Calculated properties

HSE06 predicts that the In–vacancy complex (In_Ga–Va_Ga) in beta-gallium sesquioxide (charge -1, spin 1, on the Ga site with 4 O at a mean 1.84 Å and the Ga site with 6 O at a mean 2.00 Å, about Cs symmetry, nucleus: O with 2 Ga at 1.98 Å, with the most spin) has a PAW-sphere p spin population of the atom of 0.734 electrons. r2SCAN+rVV10 gives a C atom (bonded to H and 2 C, and to 2 Mo of the surface; one of 3 alike) of intact adsorbed MgCp2 on pristine Mo(110) (coverage 0.89 per nm²) (remark: partly dissociated, with a bond stretched by over 18%) a d(C–H) of 1.09 Å, a shortest C-C bond distance of 1.48 Å, a longest C–C bond of 1.50 Å, a shortest adsorbate–surface C–Mo distance of 2.30 Å, a longest adsorbate–surface C–Mo bond of 2.56 Å and a height along the surface normal, measured from the adsorbate-free slab's topmost heavy atom of 2.1 Å.